Simulation summary

## wurtzite Si0.5Ge0.5 (space group P6_3mc)
HSE06@PBE results
theoretical band-gap energy: 0.97 eV
experiment: Si0.5Ge0.5 (alloy, amorphous): optical gap = 1.43 eV (film, hydrogenated a-Si,Ge:H, about 50 at.% Ge, magnetron sputtered, Tauc plot)

## scandium gallium nitride (Sc2GaN3) (space group P-3m1)
GW (G₀W₀@LDA) results
theoretical band-gap energy: 1.89 eV

## 2H-SnS2 (space group P-3m1), +1% biaxial strain in the (0001) plane, other dimensions held
GW (G₀W₀@PBE) results
theoretical band-gap energy: 2.00 eV
experiment: unstrained SnS2 (hexagonal, P-3m1): band gap = 2.3 eV

## ordered Sn0.5Ge0.5Se, freestanding sheet, both in-plane lattice constants changed by +4%
HSE06 results
theoretical band-gap energy: 1.70 eV